Relaxed structures from a DFT study of adsorbed atomic O on the (110) surface of RuAl (Pm-3m); unreconstructed, with the step along [1-11], on the vicinal (5 4 -1) surface with terraces 10.9 Å wide, one O per 10.3 Å of step

They can include metastable forms, forms that only their symmetry keeps from distorting, and reference structures, such as a clean host or a free molecule. Many lattices were held, and may come from another functional.

A slab (46 Al, 1 O and 46 Ru atoms), relaxed in PBEsol with the first 44 atoms held:
93
Lattice="10.3147 0 0 0 11.1412 0 0 0 24.1" pbc="T T F"
Al 0.86 7.162 5.496
Ru 3.438 7.162 5.496
Al 6.017 7.162 5.496
Ru 8.596 7.162 5.496
Ru 1.719 9.55 5.955
Al 4.298 9.55 5.955
Ru 6.876 9.55 5.955
Al 9.455 9.55 5.955
Ru 0 0.796 6.415
Al 2.579 0.796 6.415
Ru 5.157 0.796 6.415
Al 7.736 0.796 6.415
Al 0.86 3.183 6.874
Ru 3.438 3.183 6.874
Al 6.017 3.183 6.874
Ru 8.596 3.183 6.874
Ru 1.719 5.571 7.334
Al 4.298 5.571 7.334
Ru 6.876 5.571 7.334
Al 9.455 5.571 7.334
Ru 0 7.958 7.793
Al 2.579 7.958 7.793
Ru 5.157 7.958 7.793
Al 7.736 7.958 7.793
Al 0.86 10.345 8.253
Ru 3.438 10.345 8.253
Al 6.017 10.345 8.253
Ru 8.596 10.345 8.253
Ru 1.719 1.592 8.712
Al 4.298 1.592 8.712
Ru 6.876 1.592 8.712
Al 9.455 1.592 8.712
Ru 0 3.979 9.172
Al 2.579 3.979 9.172
Ru 5.157 3.979 9.172
Al 7.736 3.979 9.172
Al 0.86 6.366 9.631
Ru 3.438 6.366 9.631
Al 6.017 6.366 9.631
Ru 8.596 6.366 9.631
Ru 1.719 8.754 10.091
Al 4.298 8.754 10.091
Ru 6.876 8.754 10.091
Al 9.455 8.754 10.091
Ru 0.002 -0.001 10.536
Ru 5.165 -0.001 10.534
Al 2.583 11.135 10.522
Al 7.746 11.123 10.542
Al 0.858 2.393 10.976
Ru 3.436 2.379 10.981
Al 6.018 2.382 10.975
Ru 8.594 2.38 10.978
Ru 1.683 4.798 11.491
Al 4.26 4.779 11.483
Ru 6.843 4.781 11.483
Al 9.425 4.787 11.474
Al 2.571 7.17 11.929
Ru 5.13 7.152 11.919
Al 7.725 7.169 11.918
Ru 10.296 7.163 11.956
Al 0.864 9.543 12.356
Al 6.014 9.53 12.369
Ru 8.6 9.539 12.398
Ru 3.434 9.556 12.36
Ru 1.7 0.778 12.789
Al 4.284 0.782 12.826
Ru 6.856 0.765 12.802
Al 9.439 0.797 12.814
Al 2.584 3.139 13.205
Al 7.739 3.111 13.209
Ru 0.007 3.194 13.246
Ru 5.166 3.159 13.238
Ru 8.407 5.512 13.806
Al 5.886 5.591 13.79
Ru 3.309 5.537 13.866
Al 0.718 5.607 13.884
Ru 1.711 7.999 14.19
Al 4.267 7.952 14.191
Ru 6.854 7.961 14.185
Al 9.391 7.887 14.336
Ru 5.158 10.326 14.641
Ru 10.298 10.343 14.61
Al 2.588 10.361 14.638
Al 7.724 10.326 14.683
Al 0.808 1.546 15.064
Al 5.966 1.545 15.097
Ru 3.398 1.628 15.082
Ru 8.551 1.58 15.085
O 0.342 6.878 15.235
Ru 1.861 3.87 15.448
Ru 7.006 3.889 15.434
Al 4.458 3.912 15.516
Al 9.57 3.857 15.522

A slab (46 Al, 1 O and 46 Ru atoms), relaxed in PBEsol with the first 44 atoms held:
93
Lattice="10.3147 0 0 0 11.1412 0 0 0 24.1" pbc="T T F"
Al 0.86 7.162 5.496
Ru 3.438 7.162 5.496
Al 6.017 7.162 5.496
Ru 8.596 7.162 5.496
Ru 1.719 9.55 5.955
Al 4.298 9.55 5.955
Ru 6.876 9.55 5.955
Al 9.455 9.55 5.955
Ru 0 0.796 6.415
Al 2.579 0.796 6.415
Ru 5.157 0.796 6.415
Al 7.736 0.796 6.415
Al 0.86 3.183 6.874
Ru 3.438 3.183 6.874
Al 6.017 3.183 6.874
Ru 8.596 3.183 6.874
Ru 1.719 5.571 7.334
Al 4.298 5.571 7.334
Ru 6.876 5.571 7.334
Al 9.455 5.571 7.334
Ru 0 7.958 7.793
Al 2.579 7.958 7.793
Ru 5.157 7.958 7.793
Al 7.736 7.958 7.793
Al 0.86 10.345 8.253
Ru 3.438 10.345 8.253
Al 6.017 10.345 8.253
Ru 8.596 10.345 8.253
Ru 1.719 1.592 8.712
Al 4.298 1.592 8.712
Ru 6.876 1.592 8.712
Al 9.455 1.592 8.712
Ru 0 3.979 9.172
Al 2.579 3.979 9.172
Ru 5.157 3.979 9.172
Al 7.736 3.979 9.172
Al 0.86 6.366 9.631
Ru 3.438 6.366 9.631
Al 6.017 6.366 9.631
Ru 8.596 6.366 9.631
Ru 1.719 8.754 10.091
Al 4.298 8.754 10.091
Ru 6.876 8.754 10.091
Al 9.455 8.754 10.091
Al 2.572 11.134 10.533
Ru 5.147 11.135 10.537
Al 7.73 11.128 10.526
Ru 10.304 11.133 10.535
Al 0.856 2.375 10.975
Ru 3.429 2.381 10.987
Al 5.999 2.382 10.988
Ru 8.586 2.374 10.972
Ru 1.677 4.774 11.476
Al 4.253 4.777 11.498
Ru 6.833 4.775 11.463
Al 9.41 4.781 11.49
Al 2.554 7.146 11.921
Al 7.71 7.148 11.929
Ru 10.281 7.147 11.927
Ru 5.118 7.153 11.915
Al 0.827 9.531 12.368
Ru 3.404 9.535 12.368
Al 5.982 9.528 12.369
Ru 8.56 9.541 12.373
Ru 1.699 0.772 12.811
Al 4.269 0.781 12.821
Ru 6.847 0.767 12.789
Al 9.425 0.772 12.825
Al 2.583 3.131 13.219
Al 7.732 3.129 13.176
Ru 0.006 3.165 13.24
Ru 5.148 3.171 13.287
Al 0.758 5.587 13.812
Al 5.92 5.621 13.758
Ru 8.462 5.549 13.882
Ru 3.313 5.565 13.879
Al 4.286 7.94 14.224
Al 9.439 7.921 14.226
Ru 1.717 7.965 14.183
Ru 6.867 7.991 14.194
Ru 5.119 10.34 14.632
Ru 10.278 10.305 14.637
Al 2.54 10.345 14.676
Al 7.71 10.37 14.684
Al 0.778 1.515 15.051
Al 5.99 1.546 15.065
Ru 3.402 1.584 15.136
Ru 8.55 1.643 15.077
Ru 7.102 3.916 15.393
Ru 1.862 3.837 15.456
Al 9.673 3.93 15.537
Al 4.594 4.063 15.564
O 3.397 3.113 16.51

A slab (46 Al, 1 O and 46 Ru atoms), relaxed in PBEsol with the first 44 atoms held:
93
Lattice="10.3147 0 0 0 11.1412 0 0 0 24.1" pbc="T T F"
Al 0.86 7.162 5.496
Ru 3.438 7.162 5.496
Al 6.017 7.162 5.496
Ru 8.596 7.162 5.496
Ru 1.719 9.55 5.955
Al 4.298 9.55 5.955
Ru 6.876 9.55 5.955
Al 9.455 9.55 5.955
Ru 0 0.796 6.415
Al 2.579 0.796 6.415
Ru 5.157 0.796 6.415
Al 7.736 0.796 6.415
Al 0.86 3.183 6.874
Ru 3.438 3.183 6.874
Al 6.017 3.183 6.874
Ru 8.596 3.183 6.874
Ru 1.719 5.571 7.334
Al 4.298 5.571 7.334
Ru 6.876 5.571 7.334
Al 9.455 5.571 7.334
Ru 0 7.958 7.793
Al 2.579 7.958 7.793
Ru 5.157 7.958 7.793
Al 7.736 7.958 7.793
Al 0.86 10.345 8.253
Ru 3.438 10.345 8.253
Al 6.017 10.345 8.253
Ru 8.596 10.345 8.253
Ru 1.719 1.592 8.712
Al 4.298 1.592 8.712
Ru 6.876 1.592 8.712
Al 9.455 1.592 8.712
Ru 0 3.979 9.172
Al 2.579 3.979 9.172
Ru 5.157 3.979 9.172
Al 7.736 3.979 9.172
Al 0.86 6.366 9.631
Ru 3.438 6.366 9.631
Al 6.017 6.366 9.631
Ru 8.596 6.366 9.631
Ru 1.719 8.754 10.091
Al 4.298 8.754 10.091
Ru 6.876 8.754 10.091
Al 9.455 8.754 10.091
Al 2.569 11.138 10.55
Ru 5.152 11.131 10.536
Al 7.734 11.137 10.535
Ru 10.311 11.133 10.539
Al 0.864 2.374 10.987
Ru 3.445 2.379 10.966
Al 6.025 2.37 10.974
Ru 8.606 2.384 10.985
Ru 1.675 4.789 11.462
Al 4.261 4.793 11.49
Ru 6.835 4.777 11.455
Al 9.416 4.785 11.514
Al 7.731 7.13 11.927
Al 2.569 7.156 11.916
Ru 5.136 7.161 11.922
Ru 10.294 7.157 11.925
Al 0.831 9.543 12.382
Ru 3.403 9.547 12.381
Al 5.985 9.543 12.379
Ru 8.56 9.529 12.367
Ru 1.701 0.787 12.848
Al 4.292 0.765 12.805
Ru 6.873 0.779 12.815
Al 9.452 0.766 12.814
Al 2.604 3.175 13.143
Ru 5.166 3.157 13.228
Al 7.75 3.175 13.193
Ru 0.033 3.152 13.289
Al 0.765 5.577 13.791
Al 5.937 5.582 13.772
Ru 3.313 5.575 13.89
Ru 8.502 5.565 13.922
Al 4.312 7.94 14.228
Ru 6.884 7.947 14.175
Al 9.47 7.943 14.231
Ru 1.737 7.957 14.178
Al 2.547 10.343 14.708
Ru 5.119 10.331 14.655
Al 7.699 10.294 14.675
Ru 10.288 10.344 14.658
Ru 3.352 1.631 15.013
Ru 8.441 1.551 15.017
Al 5.893 1.538 15.095
Al 0.698 1.542 15.261
Ru 1.969 3.809 15.417
Ru 6.976 3.852 15.433
Al 4.471 3.946 15.497
Al 9.494 3.86 15.559
O 0.454 2.986 16.514

A slab (46 Al, 1 O and 46 Ru atoms), relaxed in PBEsol with the first 44 atoms held:
93
Lattice="10.3147 0 0 0 11.1412 0 0 0 24.1" pbc="T T F"
Al 0.86 7.162 5.496
Ru 3.438 7.162 5.496
Al 6.017 7.162 5.496
Ru 8.596 7.162 5.496
Ru 1.719 9.55 5.955
Al 4.298 9.55 5.955
Ru 6.876 9.55 5.955
Al 9.455 9.55 5.955
Ru 0 0.796 6.415
Al 2.579 0.796 6.415
Ru 5.157 0.796 6.415
Al 7.736 0.796 6.415
Al 0.86 3.183 6.874
Ru 3.438 3.183 6.874
Al 6.017 3.183 6.874
Ru 8.596 3.183 6.874
Ru 1.719 5.571 7.334
Al 4.298 5.571 7.334
Ru 6.876 5.571 7.334
Al 9.455 5.571 7.334
Ru 0 7.958 7.793
Al 2.579 7.958 7.793
Ru 5.157 7.958 7.793
Al 7.736 7.958 7.793
Al 0.86 10.345 8.253
Ru 3.438 10.345 8.253
Al 6.017 10.345 8.253
Ru 8.596 10.345 8.253
Ru 1.719 1.592 8.712
Al 4.298 1.592 8.712
Ru 6.876 1.592 8.712
Al 9.455 1.592 8.712
Ru 0 3.979 9.172
Al 2.579 3.979 9.172
Ru 5.157 3.979 9.172
Al 7.736 3.979 9.172
Al 0.86 6.366 9.631
Ru 3.438 6.366 9.631
Al 6.017 6.366 9.631
Ru 8.596 6.366 9.631
Ru 1.719 8.754 10.091
Al 4.298 8.754 10.091
Ru 6.876 8.754 10.091
Al 9.455 8.754 10.091
Al 2.574 11.131 10.534
Ru 5.146 11.134 10.539
Al 7.729 11.138 10.531
Ru 10.304 11.134 10.538
Al 0.86 2.367 10.98
Ru 3.436 2.379 10.977
Al 6.015 2.376 10.974
Ru 8.595 2.386 10.979
Ru 1.677 4.773 11.465
Al 4.255 4.788 11.492
Ru 6.833 4.78 11.462
Al 9.41 4.791 11.495
Al 2.554 7.143 11.924
Al 7.72 7.144 11.915
Ru 5.124 7.161 11.94
Ru 10.287 7.156 11.925
Al 0.82 9.53 12.367
Ru 3.402 9.544 12.397
Al 5.988 9.54 12.37
Ru 8.56 9.547 12.379
Ru 1.697 0.761 12.816
Al 4.279 0.783 12.82
Ru 6.853 0.778 12.801
Al 9.432 0.791 12.819
Al 2.586 3.133 13.188
Ru 0.013 3.175 13.238
Ru 5.166 3.163 13.24
Al 7.747 3.158 13.196
Al 0.773 5.628 13.772
Al 5.939 5.574 13.786
Ru 3.327 5.539 13.884
Ru 8.482 5.57 13.89
Al 9.5 7.941 14.209
Ru 1.76 8.011 14.166
Ru 6.915 7.961 14.171
Al 4.364 7.84 14.316
Ru 5.096 10.315 14.619
Ru 10.26 10.354 14.642
Al 7.675 10.372 14.663
Al 2.496 10.413 14.793
Al 5.943 1.518 15.063
Al 0.792 1.561 15.095
Ru 3.378 1.643 15.076
Ru 8.543 1.641 15.081
Ru 7.033 3.849 15.438
Ru 1.878 3.903 15.412
O 3.452 8.976 15.444
Al 4.478 3.925 15.521
Al 9.632 3.948 15.51

A slab (46 Al, 1 O and 46 Ru atoms), relaxed in PBEsol with the first 44 atoms held:
93
Lattice="10.3147 0 0 0 11.1412 0 0 0 24.1" pbc="T T F"
Al 0.86 7.162 5.496
Ru 3.438 7.162 5.496
Al 6.017 7.162 5.496
Ru 8.596 7.162 5.496
Ru 1.719 9.55 5.955
Al 4.298 9.55 5.955
Ru 6.876 9.55 5.955
Al 9.455 9.55 5.955
Ru 0 0.796 6.415
Al 2.579 0.796 6.415
Ru 5.157 0.796 6.415
Al 7.736 0.796 6.415
Al 0.86 3.183 6.874
Ru 3.438 3.183 6.874
Al 6.017 3.183 6.874
Ru 8.596 3.183 6.874
Ru 1.719 5.571 7.334
Al 4.298 5.571 7.334
Ru 6.876 5.571 7.334
Al 9.455 5.571 7.334
Ru 0 7.958 7.793
Al 2.579 7.958 7.793
Ru 5.157 7.958 7.793
Al 7.736 7.958 7.793
Al 0.86 10.345 8.253
Ru 3.438 10.345 8.253
Al 6.017 10.345 8.253
Ru 8.596 10.345 8.253
Ru 1.719 1.592 8.712
Al 4.298 1.592 8.712
Ru 6.876 1.592 8.712
Al 9.455 1.592 8.712
Ru 0 3.979 9.172
Al 2.579 3.979 9.172
Ru 5.157 3.979 9.172
Al 7.736 3.979 9.172
Al 0.86 6.366 9.631
Ru 3.438 6.366 9.631
Al 6.017 6.366 9.631
Ru 8.596 6.366 9.631
Ru 1.719 8.754 10.091
Al 4.298 8.754 10.091
Ru 6.876 8.754 10.091
Al 9.455 8.754 10.091
Al 2.571 11.136 10.537
Ru 5.149 11.138 10.54
Al 7.73 11.132 10.531
Ru 10.306 11.136 10.538
Al 0.852 2.379 10.979
Ru 3.423 2.382 10.99
Al 6.007 2.377 10.979
Ru 8.586 2.375 10.986
Ru 1.677 4.782 11.476
Al 4.252 4.776 11.476
Ru 6.838 4.773 11.465
Al 9.403 4.775 11.486
Ru 5.116 7.143 11.921
Al 7.71 7.145 11.919
Al 2.552 7.159 11.927
Ru 10.283 7.16 11.928
Al 0.834 9.535 12.372
Ru 3.404 9.543 12.376
Al 5.991 9.527 12.367
Ru 8.564 9.535 12.369
Ru 1.687 0.78 12.813
Al 4.269 0.786 12.826
Ru 6.848 0.766 12.803
Al 9.428 0.766 12.834
Al 2.581 3.149 13.234
Al 7.731 3.135 13.216
Ru 5.152 3.184 13.236
Ru 10.311 3.15 13.249
Al 0.648 5.545 13.714
Al 5.914 5.598 13.796
Ru 3.383 5.598 13.893
Ru 8.434 5.562 13.89
Al 9.446 7.936 14.227
Ru 1.738 7.955 14.247
Al 4.348 8.002 14.193
Ru 6.897 7.966 14.189
Ru 0.014 10.318 14.638
Ru 5.168 10.35 14.64
Al 2.589 10.339 14.674
Al 7.751 10.339 14.684
Al 0.816 1.558 15.127
Ru 3.392 1.591 15.095
Al 5.964 1.558 15.086
Ru 8.547 1.599 15.089
O 1.769 6.074 15.11
Ru 1.812 3.92 15.444
Ru 6.984 3.892 15.441
Al 4.418 3.86 15.513
Al 9.548 3.904 15.512

A slab (46 Al, 1 O and 46 Ru atoms), relaxed in PBEsol with the first 44 atoms held:
93
Lattice="10.3147 0 0 0 11.1412 0 0 0 24.1" pbc="T T F"
Al 0.86 7.162 5.496
Ru 3.438 7.162 5.496
Al 6.017 7.162 5.496
Ru 8.596 7.162 5.496
Ru 1.719 9.55 5.955
Al 4.298 9.55 5.955
Ru 6.876 9.55 5.955
Al 9.455 9.55 5.955
Ru 0 0.796 6.415
Al 2.579 0.796 6.415
Ru 5.157 0.796 6.415
Al 7.736 0.796 6.415
Al 0.86 3.183 6.874
Ru 3.438 3.183 6.874
Al 6.017 3.183 6.874
Ru 8.596 3.183 6.874
Ru 1.719 5.571 7.334
Al 4.298 5.571 7.334
Ru 6.876 5.571 7.334
Al 9.455 5.571 7.334
Ru 0 7.958 7.793
Al 2.579 7.958 7.793
Ru 5.157 7.958 7.793
Al 7.736 7.958 7.793
Al 0.86 10.345 8.253
Ru 3.438 10.345 8.253
Al 6.017 10.345 8.253
Ru 8.596 10.345 8.253
Ru 1.719 1.592 8.712
Al 4.298 1.592 8.712
Ru 6.876 1.592 8.712
Al 9.455 1.592 8.712
Ru 0 3.979 9.172
Al 2.579 3.979 9.172
Ru 5.157 3.979 9.172
Al 7.736 3.979 9.172
Al 0.86 6.366 9.631
Ru 3.438 6.366 9.631
Al 6.017 6.366 9.631
Ru 8.596 6.366 9.631
Ru 1.719 8.754 10.091
Al 4.298 8.754 10.091
Ru 6.876 8.754 10.091
Al 9.455 8.754 10.091
Al 2.575 11.132 10.542
Ru 5.146 11.135 10.539
Al 7.73 11.133 10.532
Ru 10.312 11.132 10.539
Al 0.859 2.371 10.981
Ru 3.432 2.379 10.983
Al 6.01 2.374 10.977
Ru 8.59 2.379 10.978
Ru 1.672 4.779 11.459
Al 4.246 4.787 11.492
Ru 6.832 4.774 11.47
Al 9.408 4.784 11.492
Al 7.706 7.137 11.93
Al 2.558 7.158 11.91
Ru 5.121 7.157 11.912
Ru 10.285 7.161 11.937
Al 0.833 9.533 12.369
Ru 3.399 9.545 12.405
Al 5.988 9.532 12.36
Ru 8.579 9.534 12.371
Ru 1.701 0.758 12.837
Al 4.285 0.792 12.833
Ru 6.85 0.772 12.797
Al 9.436 0.773 12.81
Al 7.739 3.116 13.207
Ru 0.003 3.159 13.236
Al 2.577 3.161 13.192
Ru 5.159 3.187 13.241
Al 0.729 5.568 13.79
Al 5.895 5.615 13.769
Ru 8.454 5.517 13.887
Ru 3.277 5.605 13.875
Ru 1.665 7.931 14.239
Al 9.364 7.885 14.187
Al 4.297 7.96 14.202
Ru 6.847 7.975 14.191
Ru 5.228 10.344 14.643
Al 7.755 10.326 14.667
Ru 10.29 10.279 14.682
Al 2.742 10.466 14.737
Al 0.82 1.562 15.068
Al 5.992 1.578 15.097
Ru 8.582 1.567 15.068
Ru 3.422 1.718 15.094
Ru 1.872 3.895 15.431
Ru 7.039 3.92 15.421
Al 9.614 3.868 15.535
Al 4.485 4.007 15.512
O 1.54 9.4 15.58

A slab (46 Al, 1 O and 46 Ru atoms), relaxed in PBEsol with the first 44 atoms held:
93
Lattice="10.3147 0 0 0 11.1412 0 0 0 24.1" pbc="T T F"
Al 0.86 7.162 5.496
Ru 3.438 7.162 5.496
Al 6.017 7.162 5.496
Ru 8.596 7.162 5.496
Ru 1.719 9.55 5.955
Al 4.298 9.55 5.955
Ru 6.876 9.55 5.955
Al 9.455 9.55 5.955
Ru 0 0.796 6.415
Al 2.579 0.796 6.415
Ru 5.157 0.796 6.415
Al 7.736 0.796 6.415
Al 0.86 3.183 6.874
Ru 3.438 3.183 6.874
Al 6.017 3.183 6.874
Ru 8.596 3.183 6.874
Ru 1.719 5.571 7.334
Al 4.298 5.571 7.334
Ru 6.876 5.571 7.334
Al 9.455 5.571 7.334
Ru 0 7.958 7.793
Al 2.579 7.958 7.793
Ru 5.157 7.958 7.793
Al 7.736 7.958 7.793
Al 0.86 10.345 8.253
Ru 3.438 10.345 8.253
Al 6.017 10.345 8.253
Ru 8.596 10.345 8.253
Ru 1.719 1.592 8.712
Al 4.298 1.592 8.712
Ru 6.876 1.592 8.712
Al 9.455 1.592 8.712
Ru 0 3.979 9.172
Al 2.579 3.979 9.172
Ru 5.157 3.979 9.172
Al 7.736 3.979 9.172
Al 0.86 6.366 9.631
Ru 3.438 6.366 9.631
Al 6.017 6.366 9.631
Ru 8.596 6.366 9.631
Ru 1.719 8.754 10.091
Al 4.298 8.754 10.091
Ru 6.876 8.754 10.091
Al 9.455 8.754 10.091
Al 2.571 0 10.543
Ru 5.151 11.135 10.536
Al 7.735 11.134 10.531
Ru 10.309 11.138 10.541
Al 0.863 2.376 10.989
Ru 3.434 2.382 10.986
Al 6.018 2.382 10.974
Ru 8.6 2.38 10.982
Ru 1.688 4.775 11.481
Al 4.264 4.782 11.487
Ru 6.846 4.787 11.461
Al 9.425 4.777 11.502
Al 2.564 7.152 11.927
Ru 5.131 7.166 11.914
Al 7.721 7.154 11.928
Ru 10.289 7.153 11.92
Al 0.837 9.534 12.366
Ru 3.41 9.545 12.364
Al 5.988 9.542 12.374
Ru 8.567 9.541 12.367
Ru 1.697 0.778 12.847
Al 4.277 0.784 12.808
Ru 6.857 0.777 12.793
Al 9.43 0.772 12.834
Al 2.597 3.137 13.218
Al 7.753 3.146 13.187
Ru 5.171 3.164 13.243
Ru 0.027 3.151 13.283
Al 0.763 5.589 13.787
Al 5.921 5.617 13.771
Ru 3.319 5.56 13.881
Ru 8.47 5.553 13.88
Al 9.432 7.904 14.218
Ru 1.712 7.961 14.192
Al 4.294 7.958 14.225
Ru 6.868 7.987 14.189
Ru 10.275 10.26 14.63
Ru 5.128 10.373 14.641
Al 2.557 10.332 14.652
Al 7.712 10.364 14.681
Al 0.69 1.44 15.137
Ru 3.469 1.628 15.131
Al 5.982 1.568 15.09
Ru 8.51 1.642 15.088
Ru 7.05 3.909 15.412
Al 9.621 3.944 15.517
Ru 1.931 3.962 15.463
Al 4.524 3.982 15.513
O 1.906 2.114 16.283

A slab (46 Al, 1 O and 46 Ru atoms), relaxed in PBEsol with the first 44 atoms held:
93
Lattice="10.3147 0 0 0 11.1412 0 0 0 24.1" pbc="T T F"
Al 0.86 7.162 5.496
Ru 3.438 7.162 5.496
Al 6.017 7.162 5.496
Ru 8.596 7.162 5.496
Ru 1.719 9.55 5.955
Al 4.298 9.55 5.955
Ru 6.876 9.55 5.955
Al 9.455 9.55 5.955
Ru 0 0.796 6.415
Al 2.579 0.796 6.415
Ru 5.157 0.796 6.415
Al 7.736 0.796 6.415
Al 0.86 3.183 6.874
Ru 3.438 3.183 6.874
Al 6.017 3.183 6.874
Ru 8.596 3.183 6.874
Ru 1.719 5.571 7.334
Al 4.298 5.571 7.334
Ru 6.876 5.571 7.334
Al 9.455 5.571 7.334
Ru 0 7.958 7.793
Al 2.579 7.958 7.793
Ru 5.157 7.958 7.793
Al 7.736 7.958 7.793
Al 0.86 10.345 8.253
Ru 3.438 10.345 8.253
Al 6.017 10.345 8.253
Ru 8.596 10.345 8.253
Ru 1.719 1.592 8.712
Al 4.298 1.592 8.712
Ru 6.876 1.592 8.712
Al 9.455 1.592 8.712
Ru 0 3.979 9.172
Al 2.579 3.979 9.172
Ru 5.157 3.979 9.172
Al 7.736 3.979 9.172
Al 0.86 6.366 9.631
Ru 3.438 6.366 9.631
Al 6.017 6.366 9.631
Ru 8.596 6.366 9.631
Ru 1.719 8.754 10.091
Al 4.298 8.754 10.091
Ru 6.876 8.754 10.091
Al 9.455 8.754 10.091
Al 2.577 11.135 10.531
Ru 5.154 11.131 10.539
Al 7.734 11.128 10.537
Ru 10.308 11.132 10.538
Al 0.853 2.378 10.976
Ru 3.433 2.379 10.982
Al 6.016 2.363 10.976
Ru 8.589 2.373 10.977
Ru 1.677 4.777 11.469
Al 4.25 4.779 11.49
Ru 6.833 4.771 11.459
Al 9.412 4.777 11.494
Al 2.55 7.142 11.94
Ru 5.122 7.144 11.919
Al 7.716 7.142 11.914
Ru 10.276 7.154 11.914
Al 0.817 9.533 12.366
Ru 3.398 9.532 12.36
Al 5.973 9.523 12.374
Ru 8.558 9.542 12.402
Ru 1.684 0.77 12.806
Al 4.275 0.765 12.817
Ru 6.871 0.754 12.831
Al 9.437 0.781 12.809
Al 2.592 3.137 13.211
Ru 5.167 3.149 13.233
Al 7.738 3.136 13.181
Ru 0.002 3.159 13.257
Al 5.914 5.544 13.777
Al 0.757 5.618 13.772
Ru 3.319 5.542 13.886
Ru 8.467 5.551 13.883
Al 4.261 7.91 14.231
Ru 6.841 7.896 14.168
Al 9.426 7.931 14.204
Ru 1.686 8.018 14.194
Ru 5.069 10.301 14.643
Al 7.567 10.226 14.69
Ru 0.004 10.386 14.7
Al 2.549 10.378 14.679
Al 5.974 1.518 15.065
Al 0.927 1.639 15.074
Ru 3.446 1.612 15.088
Ru 8.634 1.638 15.127
Ru 7.096 3.834 15.421
Ru 1.905 3.961 15.43
Al 4.499 3.887 15.526
Al 9.676 3.965 15.538
O 8.765 10.915 15.861

A slab (46 Al, 1 O and 46 Ru atoms), relaxed in PBEsol with the first 44 atoms held:
93
Lattice="10.3147 0 0 0 11.1412 0 0 0 24.1" pbc="T T F"
Al 0.86 7.162 5.496
Ru 3.438 7.162 5.496
Al 6.017 7.162 5.496
Ru 8.596 7.162 5.496
Ru 1.719 9.55 5.955
Al 4.298 9.55 5.955
Ru 6.876 9.55 5.955
Al 9.455 9.55 5.955
Ru 0 0.796 6.415
Al 2.579 0.796 6.415
Ru 5.157 0.796 6.415
Al 7.736 0.796 6.415
Al 0.86 3.183 6.874
Ru 3.438 3.183 6.874
Al 6.017 3.183 6.874
Ru 8.596 3.183 6.874
Ru 1.719 5.571 7.334
Al 4.298 5.571 7.334
Ru 6.876 5.571 7.334
Al 9.455 5.571 7.334
Ru 0 7.958 7.793
Al 2.579 7.958 7.793
Ru 5.157 7.958 7.793
Al 7.736 7.958 7.793
Al 0.86 10.345 8.253
Ru 3.438 10.345 8.253
Al 6.017 10.345 8.253
Ru 8.596 10.345 8.253
Ru 1.719 1.592 8.712
Al 4.298 1.592 8.712
Ru 6.876 1.592 8.712
Al 9.455 1.592 8.712
Ru 0 3.979 9.172
Al 2.579 3.979 9.172
Ru 5.157 3.979 9.172
Al 7.736 3.979 9.172
Al 0.86 6.366 9.631
Ru 3.438 6.366 9.631
Al 6.017 6.366 9.631
Ru 8.596 6.366 9.631
Ru 1.719 8.754 10.091
Al 4.298 8.754 10.091
Ru 6.876 8.754 10.091
Al 9.455 8.754 10.091
Ru 10.306 0.002 10.532
Al 2.576 11.138 10.532
Ru 5.15 11.137 10.54
Al 7.733 11.13 10.528
Al 0.861 2.384 10.978
Ru 3.435 2.389 10.989
Al 6.007 2.387 10.987
Ru 8.593 2.374 10.973
Ru 1.692 4.791 11.475
Al 4.26 4.791 11.506
Ru 6.841 4.783 11.464
Al 9.419 4.787 11.495
Al 7.722 7.143 11.931
Al 2.569 7.151 11.911
Ru 5.124 7.157 11.929
Ru 10.295 7.166 11.926
Ru 3.397 9.545 12.372
Al 5.983 9.539 12.374
Ru 8.558 9.541 12.369
Al 0.819 9.564 12.36
Ru 1.711 0.792 12.806
Al 4.286 0.789 12.826
Ru 6.862 0.776 12.793
Al 9.444 0.771 12.826
Al 7.744 3.142 13.176
Ru 0.014 3.159 13.248
Al 2.593 3.179 13.215
Ru 5.163 3.194 13.28
Al 0.78 5.573 13.752
Al 5.954 5.605 13.776
Ru 8.496 5.542 13.905
Ru 3.34 5.631 13.961
Ru 1.719 8.003 14.143
Al 9.454 7.933 14.222
Al 4.322 7.987 14.217
Ru 6.894 7.978 14.187
Ru 5.148 10.346 14.652
Ru 10.301 10.321 14.654
Al 2.573 10.371 14.679
Al 7.729 10.358 14.679
Al 0.809 1.536 15.097
Al 5.983 1.533 15.087
Ru 3.411 1.624 15.075
Ru 8.552 1.622 15.075
Ru 7.126 3.878 15.414
Ru 1.871 3.892 15.46
Al 9.684 3.903 15.54
Al 4.625 3.835 15.634
O 3.374 5.057 15.999
